Al<sub>0.38</sub>Hf<sub>0.32</sub>Sc<sub>0.16</sub>Ta<sub>0.14</sub>O<sub>1.8</sub> glass; r2SCAN+rVV10 (remark: a learned potential made the glass; this method failed its lab check; its conductivities tend to be low); Allen-Feldman thermal conductivity (600 K): 1.10 W/(m K)
Ta<sub>0.56</sub>Nb<sub>0.3</sub>Bi<sub>0.14</sub>O<sub>2.36</sub> glass; r2SCAN+rVV10 (remark: a learned potential made the glass; this method failed its lab check; its conductivities tend to be low); Allen-Feldman thermal conductivity (100 K): 0.325 W/(m K); Allen-Feldman thermal conductivity (150 K): 0.439 W/(m K); Allen-Feldman thermal conductivity (200 K): 0.522 W/(m K); Allen-Feldman thermal conductivity (250 K): 0.584 W/(m K); Allen-Feldman thermal conductivity (400 K): 0.691 W/(m K); Allen-Feldman thermal conductivity (500 K): 0.727 W/(m K)
Zn<sub>0.5</sub>Ge<sub>0.3</sub>W<sub>0.2</sub>O<sub>1.7</sub> glass; r2SCAN+rVV10 (remark: a learned potential made the glass; this method failed its lab check; its conductivities tend to be low); Allen-Feldman thermal conductivity (100 K): 0.370 W/(m K); Allen-Feldman thermal conductivity (150 K): 0.469 W/(m K); Allen-Feldman thermal conductivity (200 K): 0.531 W/(m K); Allen-Feldman thermal conductivity (250 K): 0.575 W/(m K); Allen-Feldman thermal conductivity (400 K): 0.647 W/(m K); Allen-Feldman thermal conductivity (500 K): 0.671 W/(m K)
Al<sub>0.43</sub>Ti<sub>0.36</sub>Hf<sub>0.21</sub>O<sub>1.785</sub> glass; r2SCAN+rVV10 (remark: a learned potential made the glass; this method failed its lab check; its conductivities tend to be low); Allen-Feldman thermal conductivity (100 K): 0.436 W/(m K); Allen-Feldman thermal conductivity (150 K): 0.675 W/(m K); Allen-Feldman thermal conductivity (200 K): 0.862 W/(m K); Allen-Feldman thermal conductivity (250 K): 1.00 W/(m K); Allen-Feldman thermal conductivity (400 K): 1.24 W/(m K); Allen-Feldman thermal conductivity (500 K): 1.31 W/(m K)
As<sub>20</sub>Ge<sub>41</sub>Te<sub>39</sub> glass; r2SCAN+rVV10 (remark: a learned potential made the glass; this method failed its lab check; its conductivities tend to be low); Allen-Feldman thermal conductivity (100 K): 0.150 W/(m K); Allen-Feldman thermal conductivity (150 K): 0.158 W/(m K); Allen-Feldman thermal conductivity (200 K): 0.161 W/(m K); Allen-Feldman thermal conductivity (250 K): 0.163 W/(m K); Allen-Feldman thermal conductivity (400 K): 0.165 W/(m K); Allen-Feldman thermal conductivity (500 K): 0.165 W/(m K)
amorphous Ge22Se55Te23; r2SCAN+rVV10 (remark: a learned potential made the glass; this method failed its lab check; its conductivities tend to be low); Allen-Feldman thermal conductivity (100 K): 0.119 W/(m K); Allen-Feldman thermal conductivity (150 K): 0.125 W/(m K); Allen-Feldman thermal conductivity (200 K): 0.127 W/(m K); Allen-Feldman thermal conductivity (250 K): 0.129 W/(m K); Allen-Feldman thermal conductivity (400 K): 0.130 W/(m K); Allen-Feldman thermal conductivity (500 K): 0.131 W/(m K)
Zn<sub>0.41</sub>In<sub>0.28</sub>Sn<sub>0.24</sub>W<sub>0.07</sub>O<sub>1.52</sub> glass; r2SCAN+rVV10 (remark: a learned potential made the glass; this method failed its lab check; its conductivities tend to be low); Allen-Feldman thermal conductivity (100 K): 0.415 W/(m K); Allen-Feldman thermal conductivity (150 K): 0.537 W/(m K); Allen-Feldman thermal conductivity (200 K): 0.621 W/(m K); Allen-Feldman thermal conductivity (250 K): 0.678 W/(m K); Allen-Feldman thermal conductivity (400 K): 0.765 W/(m K); Allen-Feldman thermal conductivity (500 K): 0.791 W/(m K)
amorphous As30Te59Se11; r2SCAN+rVV10 (remark: a learned potential made the glass; this method failed its lab check; its conductivities tend to be low); Allen-Feldman thermal conductivity (100 K): 0.123 W/(m K); Allen-Feldman thermal conductivity (150 K): 0.127 W/(m K); Allen-Feldman thermal conductivity (200 K): 0.129 W/(m K); Allen-Feldman thermal conductivity (250 K): 0.130 W/(m K); Allen-Feldman thermal conductivity (400 K): 0.131 W/(m K); Allen-Feldman thermal conductivity (500 K): 0.131 W/(m K)